Simulation summary

compound  space group  system  theory  remark  result
bare Si(100) slab with p(2×2) dimer buckling  -  Ga atom (in C2H6Ga; bonded to 2 C, and to Si of the surface) of reacted GaMe3 (split into C2H6Ga (on Si) and CH3 (on Si)), coverage 0.85 per nm²  r²SCAN+rVV10  other products may be lower  length of the Ga–C bond 1.96 Å; Ga–Si(surf) bond length 2.38 Å; vertical distance above the highest heavy atom of the adsorbate-free surface 1.7 Å
reaction Co(CO)4(g) + SiH3CH3(g) → CoSi(s) + 4 CO(g) + 3/2 H2(g) + CH3(g)  -  -  RPBE//rev-vdW-DF2  this method missed its lab check, putting depositions too far uphill  reaction energy (electronic) 3.14 eV; Δ<sub>r</sub>G at 200 °C, p<sub>i</sub> = 1 bar for every gas 0.09 eV; Δ<sub>r</sub>G at 300 °C, p<sub>i</sub> = 1 bar for every gas -0.48 eV; Δ<sub>r</sub>G at 400 °C, p<sub>i</sub> = 1 bar for every gas -1.04 eV
cubic Li<sub>2</sub>AgAl  F-43m, cubic  r2SCAN structure  LAK + Boltzmann transport with a constant relaxation time  the same calculation in r2SCAN missed its lab check on Hall coefficients for a constant mean free path  295 K ordinary Hall coeff. (low field, − for electrons, + for holes) 0.675 ×10⁻¹⁰ m³/C
vapor-phase conversion of MoO<sub>2</sub>Cl<sub>2</sub> and BH<sub>3</sub> into MoH(O)<sub>2</sub>Cl and BH<sub>2</sub>Cl by exchange of ligands  -  -  r²SCAN-D4//ωB97X-D3(BJ)  not checked against measurements  ΔH<sub>rxn</sub> at 298 K 36.9 kJ/mol